Simulation summary

When an F atom (in F4W; bonded to W; accepting an H bond from O; one of 2 alike) of the adsorbed product of the step O-H* + O-WF5* → (O)2WF4* + HF (earlier: WF6 binds at O-H and loses F as HF) on (101)-oriented α-cristobalite SiO2 with a single-silanol surface concentration of 4.9 × 10¹⁴ cm⁻² (coverage 0.61 per nm²) is calculated with r²SCAN on r²SCAN+rVV10 geometries (remark: the product may have lower forms), the Bader charge of F (ground state) is -0.63 e.